Computed values

antifluorite Mg$_2$Ge in Fm$\bar{3}$m by DFT (r2SCAN) → energy to give off solid Mg 0.53 eV per Mg atom, mass that the first step gives off as Mg 40.1 %